Task: estimate the optB88-vdW//rev-vdW-DF2 result for the reaction Ru(cyclo[C(CHCH3)CHCHCHCH])(dmpd)* → Ru(dmpd)* + cyclo[C(CHCH3)CHCHCHCH]* on Ru(0001) (dmpd: 2,4-dimethylpentadienyl) (remark: this method puts whole depositions too far uphill).
Answer: ΔE_rxn (species adsorbed separately) -0.39 eV

Q: What does rev-vdW-DF2 give for the reaction CNH2* → NH2* + C* on Si-terminated ZrSi2(021) (axes c < a < b) (remark: not checked against measurements)?
A: The ΔE_rxn (species adsorbed separately) is -1.63 eV.

Q: What does r2SCAN+rVV10 give for the reaction PhSH → SPh* + H* (by S-H scission, on the surface's metal atoms; PhSH = benzenethiol) on bare TiN(100) (1.16 nm² cell) (remark: not checked against measurements)?
A: The reaction energy with the products still adsorbed and the surface annealed, referenced to the separated reactants is -2.08 eV.

Task: estimate the optB88-vdW//rev-vdW-DF2 result for the conversion of AlBr* + H* to Al* + HBr* over the tungsten (110) surface (remark: this method puts whole depositions too far uphill).
Answer: ΔE_rxn (species adsorbed separately) 2.17 eV

Task: estimate the optB88-vdW//rev-vdW-DF2 result for Ta(NH3)Br* → TaBr* + NH3* on TaN(10-11) (ε phase, N-term.) (remark: this method puts whole depositions too far uphill).
Answer: ΔE_rxn (species adsorbed separately) -0.39 eV

Q: What does optB88-vdW//rev-vdW-DF2 give for the reaction Al(CH3)3Cl* + RuCl(CO)3* → Ru(CH3)Cl(CO)3* + Al(CH3)2Cl* on Al-terminated RuAl(100) (remark: this method puts whole depositions too far uphill; an adsorbate has partly split)?
A: The ΔE_rxn (species adsorbed separately) is 0.60 eV.

Q: What does rev-vdW-DF2 give for CH3C(CH)CH* → CH3C(C)CH* + H* on the Si-terminated Mo3Si(110) surface (remark: not checked against measurements)?
A: The ΔE_rxn (species adsorbed separately) is 0.27 eV.

Q: What does RPBE//rev-vdW-DF2 give for surface decomposition of SiF2I2* to SiF2I* + I* on the Si termination of tetragonal-phase MoSi2(112) (remark: not checked against measurements)?
A: The ΔE_rxn (species adsorbed separately) is -1.51 eV.